D022 NbAl3 by G0W0@r2SCAN -> G0W0 quasiparticle lifetime of electrons 2 eV above the Fermi level 14.7 fs, single-shot GW inelastic MFP of excited electrons at 2 eV 5.8 nm, single-shot GW inelastic MFP of excited electrons at 5 eV 1.7 nm, quasihole lifetime at 2 eV from one-shot GW 11.2 fs, G0W0 hole inelastic mean free path at 2 eV 5.3 nm
Th5SiS4 (Immm) by G0W0@r2SCAN -> G0W0 quasiparticle lifetime of electrons 2 eV above the Fermi level 8.0 fs, single-shot GW inelastic MFP of excited electrons at 2 eV 0.9 nm, single-shot GW inelastic MFP of excited electrons at 5 eV 0.3 nm, quasihole lifetime at 2 eV from one-shot GW 5.5 fs, G0W0 hole inelastic mean free path at 2 eV 1.37 nm
Hf4Os5Al (P4/mmm) by G0W0@r2SCAN -> G0W0 quasiparticle lifetime of electrons 2 eV above the Fermi level 25.0 fs, single-shot GW inelastic MFP of excited electrons at 2 eV 9.8 nm, single-shot GW inelastic MFP of excited electrons at 5 eV 2.09 nm, quasihole lifetime at 2 eV from one-shot GW 11.2 fs, G0W0 hole inelastic mean free path at 2 eV 3.6 nm
Y4SiSe3 (I4/mmm) by G0W0@r2SCAN -> G0W0 quasiparticle lifetime of electrons 2 eV above the Fermi level 5.7 fs, single-shot GW inelastic MFP of excited electrons at 2 eV 2.9 nm, single-shot GW inelastic MFP of excited electrons at 5 eV 0.9 nm, quasihole lifetime at 2 eV from one-shot GW 8.3 fs, G0W0 hole inelastic mean free path at 2 eV 2.3 nm
Ni2Ir (Cmcm) by G0W0@r2SCAN -> G0W0 quasiparticle lifetime of electrons 2 eV above the Fermi level 4.0 fs, single-shot GW inelastic MFP of excited electrons at 2 eV 3.6 nm, single-shot GW inelastic MFP of excited electrons at 5 eV 1.8 nm, quasihole lifetime at 2 eV from one-shot GW 2.0 fs, G0W0 hole inelastic mean free path at 2 eV 0.5 nm
Sb3Te2S2 (C2/m) by G0W0@r2SCAN -> G0W0 quasiparticle lifetime of electrons 2 eV above the Fermi level 5.8 fs, single-shot GW inelastic MFP of excited electrons at 2 eV 3.5 nm, single-shot GW inelastic MFP of excited electrons at 5 eV 1.5 nm, quasihole lifetime at 2 eV from one-shot GW 12.8 fs, G0W0 hole inelastic mean free path at 2 eV 5.2 nm
CaAg2Ge2 (I4/mmm) by G0W0@r2SCAN -> G0W0 quasiparticle lifetime of electrons 2 eV above the Fermi level 13.3 fs, single-shot GW inelastic MFP of excited electrons at 2 eV 9.4 nm, single-shot GW inelastic MFP of excited electrons at 5 eV 1.49 nm, quasihole lifetime at 2 eV from one-shot GW 5.4 fs, G0W0 hole inelastic mean free path at 2 eV 3.7 nm
CaMgBi2 (P4/nmm) by G0W0@r2SCAN (remark: a lower bound) -> G0W0 quasiparticle lifetime of electrons 2 eV above the Fermi level 32.9 fs, single-shot GW inelastic MFP of excited electrons at 2 eV 15.6 nm